[r2SCAN + transition-state theory with a kT/h prefactor] SiO2/Si(001) (model 2), Si dangling bond (backed by three Si, a model of the Pb1 centre) near the interface, 1.1 Å into the Si from interface 2, total charge 0, reaction: Si• + H2 → Si-H + H (remark: one path at one site in one model; the released atom ends up bonded, not free; the same calculation in HSE06 missed its lab check): base-10 logarithm of the zero-point-corrected forward rate in s⁻¹ at 125 °C = 1.8, base-10 logarithm of the zero-point-corrected forward rate in s⁻¹ at 400 °C = 6.6, common logarithm of the zero-point-corrected back-reaction rate in s⁻¹ at 125 °C = 6.7, common logarithm of the zero-point-corrected back-reaction rate in s⁻¹ at 400 °C = 9.5
[r2SCAN+rVV10 + transition-state theory with a kT/h prefactor] near-interface V_O, SiO2 on Si-strained Si0.75Ge0.25(001), 0.9 Å into the Si0.75Ge0.25 from interface 1, total charge 0, reaction: Si-Si + HF → Si-F + H-Si (remark: one path at one site in one model; the reactants have a lower arrangement; not checked against measurements): base-10 logarithm of the zero-point-corrected forward rate in s⁻¹ at 125 °C = 4.3, base-10 logarithm of the zero-point-corrected forward rate in s⁻¹ at 400 °C = 8.1